DFT results

At the HSE06 level, PdFeO2 in R-3m (remark: doubtful: the run may have ended in a false, metastable or unconverged electronic or spin state) shows a density of states within about 0.2 eV of the Fermi level of 0.074 states/eV per atom and a spin polarisation near the Fermi level of -20.42 %.
At the rVV10 level, MnVSe3 in P21/m shows a density of states within about 0.2 eV of the Fermi level of 0.560 states/eV per atom and a largest spin moment on one atom of 3.047 μB.
According to r2SCAN+SOC, Ti3SiGe in Cmcm, orthorhombic has a density of states within about 0.2 eV of the Fermi level of 0.786 states/eV per atom.
At the LDA level, the Mg-Sc-Ir compound MgSc2Ir in P4/mmm, tetragonal (+1% biaxial strain parallel to (110)) shows a density of states within about 0.2 eV of the Fermi level of 0.623 states/eV per atom, a mean Fermi velocity of 3.950 10⁵ m/s, an energy relative to the unstrained cell of 1.220 meV/atom and a mean in-plane stress, positive in tension of 1.104 GPa.
According to r2SCAN, the In-Ga-Bi compound In6GaBi in P4/mmm, tetragonal (-3% biaxial strain parallel to (100)) has a density of states within about 0.2 eV of the Fermi level of 0.450 states/eV per atom and a mean in-plane stress, positive in tension of 0.183 GPa.
At the PBEsol level, CTi2 in P-3m1, trigonal (at the lattice parameters of CV2) shows a density of states within about 0.2 eV of the Fermi level of 0.568 states/eV per atom, a mean Fermi velocity of 2.989 10⁵ m/s, a shear modulus (Hill average) of 104.3 GPa, a Young's modulus (Hill average) of 278.5 GPa, an elastic constant C11 of 584.1 GPa and an elastic constant C12 of 165.0 GPa.
According to LDA, Zr2Si in P4/nmm has a density of states within about 0.2 eV of the Fermi level of 0.648 states/eV per atom.
According to PBEsol, the Co-Ag-Ni-Al compound Co2AgNi2Al5 in Amm2, orthorhombic has a density of states within about 0.2 eV of the Fermi level of 0.436 states/eV per atom, a spin polarisation near the Fermi level of 16.67 % and a largest spin moment on one atom of 0.321 μB.
According to r2SCAN, the Ti-Ni-Al compound Ti2NiAl3 in Cmmm, orthorhombic has a density of states within about 0.2 eV of the Fermi level of 0.691 states/eV per atom.
According to optB88-vdW, CaMgPd2Si2 in P-3m1 has a density of states within about 0.2 eV of the Fermi level of 0.414 states/eV per atom.
At the WC level, B2 InPd (under biaxial strain of +3% in the (111) plane, other dimensions fixed) shows a density of states within about 0.2 eV of the Fermi level of 0.399 states/eV per atom and a mean Fermi velocity of 8.987 10⁵ m/s.
At the r2SCAN+SOC level, the Rh-Pt compound RhPt5 in Cmmm, orthorhombic (at the lattice parameters of RhRu5) shows a density of states within about 0.2 eV of the Fermi level of 1.446 states/eV per atom.
At the PBEsol+D3(BJ)+SOC level, ZnSiN2 in P-6m2, hexagonal shows a density of states within about 0.2 eV of the Fermi level of 0.272 states/eV per atom and a mean Fermi velocity of 5.259 10⁵ m/s.
At the LDA level, the Ca-Hf-Nb-Ir compound Ca2HfNb3Ir4 in C222, orthorhombic shows a density of states within about 0.2 eV of the Fermi level of 0.404 states/eV per atom.
At the MS0 level, Ti3Co4Al in P4/mmm shows a density of states within about 0.2 eV of the Fermi level of 0.342 states/eV per atom, a spin polarisation near the Fermi level of 88.43 % and a largest spin moment on one atom of 1.225 μB.
According to HSEsol, the Hf-Pd-In compound HfPd2In in P4/mmm, tetragonal (under uniaxial strain of +1.5% in the [100] direction) has a density of states within about 0.2 eV of the Fermi level of 0.350 states/eV per atom, a mean Fermi velocity of 5.339 10⁵ m/s, an energy relative to the unstrained cell of 0.618 meV/atom and a uniaxial stress, positive in tension of 1.053 GPa.